DFT results

Na2CdCl4 in Cmmm | TASK | calculated smallest valence-to-conduction band gap at the same k-point: 6.026 eV
Al3AsPSb in #156, biaxially strained by +0.8% in the (11-20) plane | GGA-PBEsol | calculated smallest valence-to-conduction band gap at the same k-point: 0.520 eV